DFT results

| crystal | symmetry | system | theory | result |
|---|---|---|---|---|
| tetragonal Ru2IrSi3 | P4/mmm, no. 123 | (101) slab, 11.2 Å film | mBEEF | D(E) averaged from about 0.2 eV below to about 0.2 eV above E_F 0.257 states/eV per atom |
| VTaO4 | I41md | Zr substituting for Ta, 1 in 6 | GGA-PBEsol | D(E) averaged from about 0.4 eV below to about 0.4 eV above E_F 0.348 states/eV per atom; spin polarization ratio near the Fermi energy 95.80 %; net spin magnetic moment per cell 11 Bohr magnetons; largest on-site spin moment 1.503 Bohr magnetons |